Calculated properties

compound; space group; theory; remark; ΔE_mix vs. P21/m BiAs₃S₆ and P21/m BiP₃S₆ [meV per atom]
BiAs2PS6; Pm; r2SCAN+D3(BJ); doubtful: the cell and its end members may not have kept one structure; -0.215
Bi2AsP5S12; Pm; MS1; doubtful: it includes the strain energy of another functional's geometry; -2.964